Relaxed structures from a DFT study of As on In's site near the interface of HfO2 on In-terminated InAs(001)

They can include metastable forms and reference structures, such as a clean host or a free molecule. Learned potentials proposed many of the starting structures, and made any amorphous part.

A periodic cell (As41H2Hf42In47O95, charge +1, net moment 1 μB), relaxed in r2SCAN:
227
Lattice="12.2171 0 0 0 12.2171 0 -0.5656 0.4822 28.2393" pbc="T T T"
O 0.861 0.72 0.049
In 12.003 2.751 0.226
In 5.883 3.25 0.185
In 8.605 6.883 0.417
In 9.288 11.898 0.442
In 2.851 0.116 0.722
In 2.758 6.524 0.751
As 10.666 7.965 1.621
As 1.197 4.63 1.688
As 7.337 4.893 1.718
As 7.353 10.792 1.79
As 10.358 1.613 1.855
As 4.555 1.688 1.94
As 4.528 8.035 1.855
As 1.297 10.666 2.034
In 2.85 3.24 3.236
In 11.895 6.197 3.192
In 9.02 9.291 3.247
In 8.836 3.294 3.259
In 5.973 0.117 3.435
In 11.991 0.12 3.354
In 5.883 6.36 3.368
In 2.927 9.284 3.507
As 1.348 1.695 4.8
As 10.425 4.734 4.819
As 7.439 1.736 4.896
As 4.301 4.798 4.876
As 1.304 7.653 4.872
As 7.489 7.821 4.856
As 10.449 10.829 4.876
As 4.424 10.863 4.981
In 12.033 3.226 6.292
In 2.833 0.194 6.391
In 8.964 0.171 6.405
In 5.867 3.241 6.4
As 2.811 6.258 6.4
In 8.948 6.264 6.385
In 5.964 9.31 6.419
In 12.007 9.29 6.372
As 4.334 1.726 7.923
As 10.544 1.703 7.881
As 1.318 4.818 7.893
As 7.394 4.775 7.909
As 4.332 7.748 7.887
As 10.477 7.784 7.906
As 1.342 10.815 7.877
As 7.468 10.838 7.979
In 5.861 0.162 9.409
In 8.994 3.25 9.353
In 12.016 12.32 9.395
In 2.852 3.274 9.461
In 5.869 6.26 9.48
In 12.003 6.365 9.507
In 2.835 9.304 9.462
In 8.994 9.272 9.508
As 7.448 1.721 10.811
As 1.269 1.699 10.887
As 10.425 4.806 10.949
As 4.292 4.837 11.035
As 7.391 7.784 11.028
As 10.64 10.717 10.988
As 4.414 10.798 10.957
As 1.327 7.846 11.077
In 8.922 12.256 12.202
In 5.988 3.305 12.334
In 11.919 3.201 12.396
In 2.819 12.365 12.361
In 8.912 6.279 12.602
In 5.957 9.361 12.621
In 2.779 6.339 12.685
In -0.033 9.379 12.796
As 4.495 1.665 13.671
As 10.21 1.692 13.729
As 1.238 4.583 14.035
As 7.741 10.779 13.964
As 7.341 4.697 14.135
As 10.568 7.655 14.171
As 4.29 7.967 14.187
As 1.507 11.089 14.241
In 6.014 12.351 15.117
In 3.099 3.163 15.247
In 11.799 0.442 15.322
In 8.52 2.725 15.508
In 11.515 5.543 15.521
In 5.597 6.109 15.497
In 9.449 9.374 15.808
In 3.229 9.742 15.955
O 11.074 10.798 16.043
O 10.065 4.14 16.133
O 3.916 4.918 16.059
O 5.147 10.821 16.225
O 6.688 1.708 16.436
O 2.733 1.708 16.618
O -0.142 2.015 16.782
H 8.143 9.339 16.932
O 9.43 1.695 17.186
O 1.566 9.267 17.31
O 5.615 6.349 17.648
O 10.866 8.371 17.552
O 11.783 5.379 17.689
O 8.426 6.552 17.654
Hf -0.256 10.138 17.744
Hf 10.707 3.231 17.833
O 4.128 9.062 17.814
Hf 1.454 1.704 18.028
Hf 3.863 5.307 18.071
Hf 5.68 10.376 18.181
Hf 5.839 1.829 18.272
O 4.695 3.376 18.298
O 0.781 11.952 18.284
O 2.275 3.929 18.548
Hf 10.231 6.726 18.503
O 7.528 11.408 18.53
O 4.905 12.3 18.491
O 10.114 10.899 18.615
O 2.288 6.553 18.695
Hf 9.079 0.503 18.804
Hf 7.072 6.817 19.002
O 6.902 8.894 19.016
Hf 2.578 8.686 19.087
O 0.107 3.098 19.205
O 9.744 4.607 19.152
O 7.554 2.043 19.264
Hf 0.764 5.171 19.442
O 10.027 2.135 19.645
O 2.593 1.302 19.683
O 0.459 9.623 19.678
Hf 8.633 9.971 19.731
O 2.893 10.607 19.749
O 9.021 7.788 19.865
O 4.358 5.132 20.047
O 11.754 6.879 19.967
O 7.229 5.084 20.08
Hf 3.47 3.235 20.231
O 4.332 7.924 20.185
O 5.33 10.471 20.243
Hf 8.464 3.514 20.324
O 5.048 1.913 20.419
Hf 1.219 11.51 20.411
Hf 4.233 12.143 20.457
O 11.723 12.533 20.57
O 8.992 11.861 20.75
O 2.137 4.921 20.991
Hf 11.533 2.385 21.107
O 1.836 7.869 21.117
O 10.219 9.546 21.241
Hf -0.063 8.424 21.271
O -0.297 4.553 21.387
Hf 3.458 6.522 21.418
O 6.874 7.315 21.473
Hf 5.61 8.917 21.495
O 7.669 9.777 21.7
O 1.225 2.534 21.826
O 2.644 12.179 21.831
O 5.802 12.364 21.898
O 9.721 3.243 21.993
O 6.971 3.299 22.03
O 8.875 5.863 22.044
Hf 8.871 7.966 22.016
Hf 10.565 11.521 22.086
O 0.399 10.465 22.169
O 3.725 2.93 22.275
Hf 6.898 5.317 22.33
O 4.993 5.621 22.517
Hf 5.505 1.98 22.592
O 10.853 7.452 22.649
O 11.186 1.174 22.713
Hf 10.559 5.108 22.808
O 4.224 8.072 22.778
Hf 1.413 4.479 22.885
Hf 7.149 11.422 23.15
Hf 2.315 1.466 23.22
O 5.58 10.123 23.229
O 2.729 5.891 23.323
O 9.032 12.268 23.421
O 0.084 5.652 23.834
Hf 9.833 1.959 23.979
O 8.601 8.067 23.98
O 10.838 10.629 24.046
O 4.079 1.071 24.099
O 6.69 1.074 24.085
O 11.099 3.524 24.127
O 1.882 3.172 24.323
O 6.855 5.364 24.348
O 1.018 0.435 24.356
Hf 4.529 6.155 24.433
Hf 0.725 10.6 24.366
Hf 4.265 9.271 24.553
O 9.827 5.748 24.682
O 0.386 8.594 24.69
O 2.742 10.592 24.716
Hf 10.593 7.839 24.804
O 8.383 3.04 24.884
O 7.755 10.543 24.957
O 5.761 7.832 25.067
O 3.195 7.663 25.259
O 4.138 4.552 25.435
O 10.63 0.963 25.53
Hf 9.606 11.214 25.648
Hf 11.586 4.821 25.714
Hf 7.478 8.596 25.721
Hf 7.001 1.838 25.941
Hf 8.252 4.889 25.877
O 9.712 9.145 26.047
O 5.052 10.461 26.049
Hf 3.915 12.273 25.993
Hf 1.353 7.38 26.09
O 1.373 5.349 26.184
Hf 0.333 1.006 26.293
Hf 2.533 3.676 26.291
O 11.529 6.831 26.251
O 0.215 11.113 26.319
O 2.421 1.447 26.515
O 8.209 0.499 26.643
O 0.265 3.129 26.574
O 8.094 6.769 26.622
O 5.271 1.294 26.697
O 6.908 3.657 26.967
O 10.032 4.344 26.968
H 2.909 6.72 27.407
O 1.018 8.456 27.739
O 6.928 8.917 27.667
O 10.079 11.185 27.67
O 3.506 11.499 27.86
O 3.355 4.069 28.001
In -0.412 10.012 28.151
In 5.183 10.125 28.203

A periodic cell (As41H2Hf42In47O95, charge +1, net moment 1 μB), relaxed in r2SCAN:
227
Lattice="12.2171 0 0 0 12.2171 0 -0.5656 0.4822 28.2393" pbc="T T T"
O 0.873 0.713 0.057
In 12.005 2.757 0.228
In 5.881 3.246 0.183
In 8.572 6.873 0.415
In 9.285 11.901 0.436
In 2.874 0.145 0.71
In 2.754 6.521 0.758
As 10.635 7.968 1.583
As 1.17 4.644 1.692
As 7.315 4.89 1.731
As 10.359 1.613 1.847
As 4.524 8.046 1.845
As 7.345 10.799 1.779
As 4.55 1.715 1.97
As 1.295 10.685 2.014
In 11.885 6.254 3.183
In 9.021 9.301 3.229
In 2.808 3.255 3.252
In 8.849 3.303 3.256
In 5.973 0.115 3.435
In 11.983 0.119 3.356
In 5.883 6.393 3.377
In 2.924 9.286 3.504
As 1.359 1.667 4.806
As 10.441 4.745 4.8
As 1.272 7.681 4.785
As 7.483 1.705 4.879
As 4.301 4.821 4.88
As 7.529 7.809 4.851
As 10.442 10.83 4.871
As 4.429 10.855 4.975
In 12.056 3.233 6.264
In 12.02 9.257 6.312
In 2.855 0.18 6.416
In 8.985 0.165 6.427
In 5.901 3.211 6.355
In 8.962 6.236 6.404
In 5.997 9.302 6.384
As 3.66 5.468 7.209
As 4.335 1.744 7.926
As 10.567 1.72 7.88
As 7.38 4.772 7.914
As 1.328 4.851 7.867
As 4.345 7.764 7.873
As 10.487 7.793 7.895
As 1.323 10.796 7.855
As 7.469 10.83 7.983
In 8.996 3.256 9.345
In 5.854 0.164 9.4
In 12.018 12.308 9.386
In 2.783 3.247 9.486
In 5.906 6.325 9.513
In 12.014 6.391 9.506
In 2.802 9.299 9.457
In 9.01 9.272 9.505
As 7.457 1.714 10.8
As 1.263 1.644 10.924
As 10.451 4.798 10.938
As 4.425 10.77 10.94
As 4.298 4.833 11.008
As 10.649 10.713 10.99
As 1.339 7.835 11.097
As 7.446 7.792 11.068
In 8.926 12.251 12.197
In 5.988 3.301 12.315
In 11.925 3.186 12.4
In 2.841 12.327 12.371
In 8.948 6.26 12.616
In 5.969 9.354 12.63
In 2.809 6.313 12.681
In -0.026 9.373 12.802
As 4.505 1.656 13.662
As 10.209 1.686 13.731
As 1.247 4.573 14.032
As 7.749 10.781 13.967
As 7.345 4.686 14.125
As 10.587 7.647 14.184
As 4.298 7.958 14.188
As 1.513 11.075 14.252
In 6.02 12.348 15.118
In 3.107 3.151 15.241
In 11.802 0.437 15.322
In 8.522 2.721 15.507
In 11.53 5.531 15.524
In 5.606 6.099 15.496
In 9.453 9.366 15.811
In 3.233 9.732 15.955
O 11.077 10.793 16.043
O 10.07 4.135 16.133
O 3.925 4.906 16.057
O 5.151 10.816 16.224
O 6.689 1.705 16.438
O 2.738 1.702 16.619
O -0.139 2.01 16.782
H 8.143 9.333 16.929
O 9.431 1.69 17.187
O 1.566 9.259 17.312
O 5.616 6.342 17.647
O 10.865 8.369 17.555
O 11.786 5.374 17.691
O 8.427 6.548 17.653
Hf -0.253 10.135 17.745
Hf 10.708 3.225 17.833
O 4.13 9.058 17.816
Hf 1.458 1.701 18.026
Hf 3.865 5.3 18.068
Hf 5.682 10.371 18.18
Hf 5.84 1.824 18.272
O 4.696 3.37 18.299
O 0.783 11.947 18.284
O 2.276 3.923 18.547
Hf 10.231 6.721 18.502
O 7.529 11.404 18.53
O 4.905 12.295 18.491
O 10.114 10.896 18.616
O 2.29 6.546 18.694
Hf 9.079 0.499 18.805
Hf 7.072 6.812 19.001
O 6.903 8.889 19.015
Hf 2.578 8.68 19.087
O 0.108 3.092 19.206
O 9.744 4.602 19.151
O 7.554 2.038 19.265
Hf 0.765 5.166 19.442
O 10.027 2.13 19.646
O 2.593 1.297 19.684
O 0.458 9.62 19.679
Hf 8.635 9.966 19.73
O 2.893 10.601 19.751
O 9.022 7.782 19.865
O 4.358 5.127 20.046
O 11.754 6.874 19.967
O 7.229 5.079 20.08
Hf 3.47 3.231 20.23
O 4.334 7.918 20.184
O 5.33 10.465 20.242
Hf 8.464 3.509 20.324
O 5.047 1.908 20.42
Hf 1.219 11.506 20.411
Hf 4.233 12.137 20.456
O 11.722 12.528 20.571
O 8.991 11.855 20.752
O 2.137 4.915 20.991
Hf 11.533 2.38 21.107
O 1.836 7.863 21.115
O 10.219 9.541 21.241
Hf -0.062 8.419 21.27
O -0.296 4.549 21.388
Hf 3.458 6.517 21.416
O 6.874 7.31 21.472
Hf 5.61 8.912 21.493
O 7.669 9.772 21.7
O 1.224 2.53 21.827
O 2.643 12.174 21.832
O 5.801 12.359 21.896
O 9.721 3.239 21.993
O 6.971 3.294 22.03
O 8.875 5.857 22.044
Hf 8.872 7.961 22.014
Hf 10.565 11.516 22.086
O 0.399 10.461 22.17
O 3.724 2.925 22.276
Hf 6.898 5.313 22.329
O 4.992 5.616 22.516
Hf 5.505 1.976 22.589
O 10.853 7.448 22.649
O 11.186 1.169 22.713
Hf 10.559 5.104 22.808
O 4.221 8.068 22.776
Hf 1.413 4.474 22.885
Hf 7.149 11.416 23.146
Hf 2.314 1.462 23.22
O 5.579 10.12 23.226
O 2.728 5.887 23.322
O 9.032 12.263 23.424
O 0.083 5.647 23.835
Hf 9.834 1.955 23.979
O 8.602 8.062 23.978
O 10.837 10.622 24.044
O 4.077 1.068 24.1
O 6.689 1.07 24.083
O 11.098 3.519 24.128
O 1.881 3.168 24.323
O 6.855 5.358 24.347
O 1.019 0.432 24.361
Hf 4.527 6.152 24.433
Hf 0.724 10.595 24.365
Hf 4.262 9.267 24.55
O 9.826 5.744 24.683
O 0.387 8.59 24.691
O 2.74 10.588 24.712
Hf 10.594 7.836 24.803
O 8.382 3.036 24.883
O 7.751 10.537 24.954
O 5.76 7.83 25.061
O 3.194 7.66 25.26
O 4.137 4.55 25.438
O 10.631 0.959 25.53
Hf 9.603 11.211 25.642
Hf 11.584 4.816 25.715
Hf 7.477 8.59 25.716
Hf 6.998 1.836 25.937
Hf 8.251 4.886 25.876
O 9.711 9.142 26.045
O 5.046 10.463 26.044
Hf 3.916 12.271 25.988
Hf 1.353 7.375 26.093
O 1.37 5.343 26.186
Hf 0.332 0.996 26.296
Hf 2.531 3.672 26.29
O 11.528 6.828 26.25
O 0.213 11.106 26.319
O 2.421 1.444 26.521
O 8.204 0.496 26.636
O 0.261 3.12 26.577
O 8.085 6.762 26.62
O 5.268 1.297 26.697
O 6.907 3.654 26.968
O 10.031 4.342 26.969
H 2.904 6.714 27.412
O 1.016 8.452 27.74
O 6.914 8.913 27.658
O 10.077 11.19 27.664
O 3.509 11.505 27.861
O 3.352 4.056 28.002
In -0.424 10.002 28.146
In 5.18 10.124 28.197

A periodic cell (As41H2Hf42In47O95, charge +2), relaxed in r2SCAN:
227
Lattice="12.2171 0 0 0 12.2171 0 -0.5656 0.4822 28.2393" pbc="T T T"
O 0.857 0.71 0.054
In 5.873 3.237 0.148
In 11.984 2.743 0.21
In 8.594 6.878 0.431
In 9.293 11.898 0.436
In 2.852 0.131 0.714
In 2.761 6.526 0.743
As 10.677 7.959 1.628
As 1.191 4.632 1.668
As 7.298 4.885 1.727
As 4.536 8.045 1.831
As 7.36 10.802 1.798
As 10.353 1.613 1.857
As 4.548 1.715 1.958
As 1.29 10.653 2.027
In 2.809 3.247 3.232
In 8.824 3.299 3.247
In 11.896 6.172 3.185
In 9.029 9.296 3.238
In 11.986 0.111 3.341
In 5.981 0.138 3.429
In 5.876 6.395 3.365
In 2.971 9.317 3.481
As 1.344 1.68 4.793
As 10.419 4.733 4.814
As 7.504 7.819 4.849
As 7.431 1.757 4.904
As 4.247 4.85 4.916
As 1.383 7.641 4.883
As 10.46 10.82 4.878
As 4.435 10.886 4.978
In 12.023 3.213 6.26
In 2.832 0.196 6.392
In 8.959 0.167 6.401
In 5.861 3.248 6.432
As 2.809 6.259 6.398
In 8.953 6.263 6.385
In 5.968 9.309 6.378
In 12.021 9.287 6.386
As 1.354 4.831 7.849
As 4.285 7.708 7.824
As 4.334 1.718 7.927
As 10.546 1.707 7.877
As 7.403 4.778 7.91
As 10.483 7.78 7.901
As 1.34 10.824 7.876
As 7.459 10.82 7.972
In 8.995 3.243 9.357
In 12.007 12.321 9.4
In 5.865 12.369 9.409
In 2.873 3.269 9.471
In 5.855 6.231 9.475
In 12.012 6.377 9.507
In 2.8 9.292 9.456
In 8.997 9.269 9.505
As 7.448 1.714 10.806
As 1.264 1.705 10.877
As 10.438 4.799 10.935
As 4.411 10.775 10.932
As 4.287 4.837 11.047
As 7.374 7.783 11.003
As 10.636 10.715 10.986
As 1.323 7.84 11.088
In 8.911 12.245 12.207
In 5.987 3.293 12.336
In 2.815 12.352 12.347
In 11.918 3.197 12.406
In 8.903 6.274 12.584
In 5.955 9.358 12.621
In 2.773 6.337 12.706
In -0.044 9.382 12.807
As 4.491 1.649 13.662
As 10.207 1.684 13.725
As 1.24 4.575 14.041
As 7.742 10.763 13.965
As 7.344 4.689 14.125
As 10.559 7.645 14.159
As 4.294 7.964 14.188
As 1.507 11.088 14.236
In 6.019 12.344 15.114
In 3.11 3.156 15.249
In 11.796 0.442 15.329
In 8.525 2.718 15.511
In 11.512 5.538 15.522
In 5.605 6.104 15.497
In 9.475 9.343 15.843
In 3.236 9.741 15.96
O 11.086 10.79 16.04
O 10.065 4.135 16.132
O 3.925 4.912 16.055
O 5.148 10.818 16.224
O 6.692 1.706 16.427
O 2.745 1.703 16.619
O -0.131 2.017 16.778
H 8.132 9.353 16.92
O 9.442 1.688 17.183
O 1.576 9.268 17.309
O 10.867 8.369 17.542
O 5.624 6.345 17.644
O 11.787 5.376 17.686
O 8.434 6.557 17.652
Hf -0.243 10.142 17.748
Hf 10.714 3.229 17.834
O 4.139 9.057 17.816
Hf 1.464 1.706 18.028
Hf 3.871 5.305 18.071
Hf 5.688 10.373 18.182
Hf 5.846 1.828 18.269
O 4.703 3.374 18.296
O 0.787 11.952 18.281
O 2.284 3.926 18.548
Hf 10.236 6.721 18.507
O 7.536 11.407 18.531
O 4.914 12.298 18.491
O 10.12 10.894 18.614
O 2.297 6.55 18.693
Hf 9.087 0.501 18.805
Hf 7.079 6.817 19
O 6.912 8.892 19.015
Hf 2.588 8.683 19.09
O 0.115 3.098 19.203
O 9.75 4.608 19.151
O 7.563 2.044 19.258
Hf 0.774 5.171 19.441
O 10.034 2.135 19.644
O 2.599 1.298 19.684
O 0.467 9.623 19.678
Hf 8.64 9.97 19.735
O 2.902 10.606 19.749
O 9.029 7.785 19.868
O 4.365 5.131 20.047
O 11.764 6.88 19.963
O 7.238 5.086 20.083
Hf 3.479 3.234 20.231
O 4.341 7.923 20.189
O 5.339 10.468 20.244
Hf 8.471 3.512 20.323
O 5.057 1.912 20.418
Hf 1.23 11.512 20.411
Hf 4.243 12.142 20.456
O 11.731 12.532 20.57
O 9.001 11.861 20.751
O 2.145 4.921 20.992
Hf 11.542 2.384 21.106
O 1.845 7.867 21.118
O 10.227 9.545 21.243
Hf -0.054 8.422 21.27
O -0.289 4.553 21.388
Hf 3.467 6.521 21.423
O 6.881 7.315 21.477
Hf 5.617 8.917 21.499
O 7.677 9.777 21.705
O 1.233 2.535 21.828
O 2.655 12.177 21.834
O 5.811 12.364 21.899
O 9.729 3.242 21.993
O 6.981 3.298 22.031
O 8.882 5.863 22.05
Hf 8.879 7.966 22.018
Hf 10.574 11.52 22.086
O 0.41 10.466 22.17
O 3.734 2.926 22.276
Hf 6.905 5.318 22.327
O 5.001 5.618 22.522
Hf 5.516 1.981 22.59
O 10.861 7.451 22.649
O 11.195 1.173 22.714
Hf 10.568 5.108 22.808
O 4.233 8.071 22.786
Hf 1.421 4.478 22.886
Hf 7.157 11.42 23.149
Hf 2.324 1.466 23.218
O 5.587 10.126 23.232
O 2.738 5.888 23.33
O 9.04 12.265 23.427
O 0.091 5.653 23.836
Hf 9.841 1.961 23.974
O 8.613 8.066 23.986
O 10.848 10.625 24.045
O 4.085 1.074 24.109
O 6.696 1.073 24.089
O 11.107 3.524 24.129
O 1.891 3.171 24.326
O 1.028 0.436 24.36
O 6.863 5.368 24.352
Hf 4.541 6.157 24.439
Hf 0.738 10.6 24.359
Hf 4.275 9.275 24.558
O 9.834 5.747 24.687
O 0.399 8.594 24.688
O 2.752 10.594 24.724
Hf 10.606 7.84 24.801
O 8.392 3.04 24.889
O 7.765 10.539 24.96
O 5.773 7.839 25.077
O 3.208 7.665 25.266
O 10.634 0.964 25.532
O 4.149 4.56 25.456
Hf 9.615 11.213 25.64
Hf 11.593 4.821 25.714
Hf 7.494 8.593 25.725
Hf 7.01 1.84 25.939
Hf 8.257 4.894 25.872
Hf 3.926 12.286 25.995
Hf 1.363 7.378 26.082
O 9.731 9.145 26.052
O 5.061 10.478 26.053
O 1.379 5.347 26.185
Hf 0.336 1.001 26.29
Hf 2.535 3.675 26.29
O 11.539 6.832 26.25
O 0.219 11.111 26.317
O 2.424 1.443 26.532
O 8.21 0.497 26.645
O 0.271 3.125 26.578
O 8.099 6.766 26.639
O 5.273 1.323 26.708
O 6.917 3.662 26.97
O 10.043 4.34 26.975
H 2.922 6.712 27.408
O 1.026 8.453 27.735
O 6.943 8.925 27.677
O 10.083 11.183 27.672
O 3.526 11.516 27.876
O 3.338 4.059 28.015
In -0.413 10.001 28.126
In 5.204 10.143 28.194

A periodic cell (As41H2Hf42In47O95, charge +2), relaxed in r2SCAN:
227
Lattice="12.2171 0 0 0 12.2171 0 -0.5656 0.4822 28.2393" pbc="T T T"
O 0.905 0.66 0.083
In 5.832 3.155 0.104
In 12.006 2.755 0.23
In 8.509 6.835 0.418
In 9.271 11.883 0.43
In 2.825 0.024 0.825
In 2.728 6.497 0.761
As 10.589 7.947 1.549
As 1.157 4.631 1.732
As 7.214 4.844 1.685
As 10.356 1.594 1.825
As 7.319 10.789 1.772
As 4.457 8.027 1.905
As 4.518 1.674 1.971
As 1.244 10.546 2.113
In 11.741 6.192 3.135
In 8.745 3.242 3.161
In 9.001 9.295 3.199
In 11.981 0.118 3.341
In 2.831 3.245 3.27
In 5.914 0.061 3.44
In 5.864 6.373 3.371
In 2.846 9.139 3.654
As 10.264 4.715 4.723
As 1.346 1.683 4.806
As 7.499 7.823 4.818
As 10.383 10.877 4.832
As 7.455 1.656 4.851
As 4.347 4.794 4.944
As 1.005 7.481 5
As 4.367 10.809 5.011
In 12.036 3.368 6.117
In 5.96 3.197 6.337
In 11.857 9.326 6.329
In 2.784 0.151 6.418
In 9.018 0.235 6.423
In 8.884 6.242 6.375
In 6.01 9.309 6.384
As 1.112 5.811 6.886
As 3.48 5.468 7.168
As 10.65 1.805 7.833
As 4.389 1.681 7.86
As 7.392 4.747 7.932
As 4.405 7.683 7.856
As 10.321 7.862 7.889
As 1.303 10.742 7.854
As 7.487 10.869 7.957
In 9.05 3.262 9.341
In -0.163 12.344 9.343
In 11.992 6.544 9.381
In 2.851 9.253 9.422
In 5.894 12.367 9.414
In 5.986 6.344 9.517
In 8.962 9.352 9.561
In 3.201 3.12 9.657
As 1.309 1.731 10.845
As 7.483 1.738 10.791
As 10.531 4.848 10.859
As 4.426 10.772 10.92
As 10.674 10.774 10.976
As 4.39 4.924 11.089
As 1.353 7.839 11.062
As 7.454 7.824 11.106
In 8.937 12.28 12.213
In 2.846 12.356 12.343
In 11.961 3.238 12.371
In 6.062 3.312 12.365
In 9.014 6.287 12.588
In 2.768 6.34 12.727
In 5.961 9.386 12.655
In -0.011 9.404 12.778
As 4.528 1.663 13.648
As 10.238 1.732 13.707
As 7.769 10.793 13.971
As 1.266 4.566 14.054
As 7.405 4.729 14.137
As 10.631 7.663 14.175
As 4.295 7.976 14.197
As 1.52 11.109 14.23
In 6.036 12.355 15.124
In 11.799 0.461 15.321
In 3.145 3.15 15.253
In 8.541 2.73 15.514
In 11.543 5.54 15.533
In 5.623 6.117 15.502
In 9.492 9.351 15.839
In 3.237 9.754 15.964
O 11.096 10.808 16.038
O 10.084 4.145 16.135
O 3.95 4.913 16.053
O 5.154 10.827 16.221
O 6.698 1.722 16.431
O 2.755 1.7 16.618
O -0.122 2.024 16.778
H 8.128 9.331 16.889
O 9.45 1.691 17.179
O 1.575 9.278 17.306
O 10.867 8.377 17.543
O 5.625 6.356 17.646
O 11.796 5.38 17.691
O 8.434 6.555 17.651
Hf 10.721 3.232 17.838
O 4.136 9.066 17.817
Hf -0.241 10.154 17.75
Hf 1.471 1.709 18.027
Hf 3.874 5.309 18.073
Hf 5.689 10.378 18.183
Hf 5.848 1.831 18.274
O 4.705 3.378 18.299
O 0.788 11.958 18.286
O 2.286 3.93 18.544
Hf 10.237 6.725 18.504
O 7.536 11.412 18.526
O 4.914 12.302 18.492
O 10.117 10.895 18.611
O 2.297 6.553 18.691
Hf 9.088 0.503 18.803
Hf 7.082 6.82 19.003
O 6.915 8.897 19.006
O 9.753 4.611 19.15
Hf 2.585 8.686 19.09
O 0.119 3.098 19.207
O 7.566 2.044 19.26
Hf 0.775 5.173 19.445
O 10.035 2.137 19.641
O 2.604 1.309 19.686
O 0.465 9.622 19.677
Hf 8.637 9.972 19.735
O 2.896 10.61 19.751
O 9.025 7.783 19.866
O 4.365 5.138 20.047
O 11.759 6.879 19.963
O 7.235 5.084 20.079
Hf 3.481 3.236 20.233
O 4.332 7.927 20.189
O 5.335 10.468 20.242
Hf 8.471 3.516 20.324
O 5.059 1.914 20.419
Hf 1.223 11.509 20.422
Hf 4.238 12.143 20.457
O 11.725 12.528 20.571
O 8.997 11.861 20.75
O 2.146 4.916 20.993
Hf 11.537 2.382 21.109
O 1.836 7.863 21.117
O 10.22 9.543 21.24
Hf -0.062 8.42 21.27
O -0.291 4.555 21.388
Hf 3.46 6.524 21.425
O 6.872 7.315 21.471
Hf 5.607 8.918 21.502
O 7.669 9.776 21.705
O 1.222 2.528 21.838
O 2.647 12.18 21.834
O 5.804 12.361 21.898
O 9.727 3.243 21.991
O 6.973 3.297 22.03
O 8.873 5.86 22.048
Hf 8.87 7.962 22.017
Hf 10.564 11.515 22.088
O 0.401 10.46 22.17
O 3.727 2.92 22.277
Hf 6.895 5.315 22.328
O 4.991 5.621 22.527
Hf 5.508 1.978 22.59
O 10.852 7.448 22.647
O 11.182 1.167 22.712
Hf 10.559 5.104 22.807
O 4.214 8.077 22.782
Hf 1.411 4.478 22.885
Hf 2.311 1.459 23.233
O 5.576 10.123 23.235
Hf 7.147 11.414 23.152
O 2.728 5.888 23.334
O 9.032 12.258 23.436
O 0.08 5.649 23.839
Hf 9.85 1.947 23.995
O 8.599 8.059 23.983
O 10.834 10.609 24.044
O 4.079 1.067 24.109
O 6.681 1.063 24.092
O 11.103 3.518 24.13
O 1.878 3.174 24.323
O 6.853 5.351 24.349
O 1 0.425 24.358
Hf 4.525 6.151 24.446
Hf 0.726 10.59 24.365
Hf 4.258 9.275 24.559
O 9.824 5.738 24.684
O 0.388 8.583 24.692
O 2.736 10.592 24.717
Hf 10.593 7.834 24.802
O 8.387 3.025 24.889
O 7.749 10.53 24.961
O 5.76 7.831 25.058
O 3.197 7.661 25.277
O 10.638 0.947 25.544
O 4.135 4.559 25.477
Hf 9.603 11.201 25.639
Hf 11.578 4.811 25.718
Hf 7.474 8.583 25.722
Hf 7.005 1.832 25.932
Hf 8.249 4.883 25.871
Hf 3.918 12.3 26.006
Hf 1.348 7.368 26.09
O 9.712 9.136 26.052
O 5.035 10.477 26.059
O 1.358 5.336 26.195
Hf 0.346 0.975 26.316
Hf 2.514 3.661 26.291
O 11.522 6.824 26.251
O 0.214 11.087 26.327
O 2.412 1.445 26.473
O 8.196 0.483 26.637
O 0.252 3.103 26.595
O 8.077 6.756 26.622
O 5.257 1.351 26.729
O 6.911 3.649 26.964
O 10.03 4.341 26.977
H 2.904 6.696 27.431
O 1.008 8.437 27.744
O 6.867 8.886 27.665
O 10.074 11.179 27.669
O 3.492 11.511 27.877
O 3.296 4.015 28.03
In -0.441 9.975 28.132
In 5.153 10.117 28.203
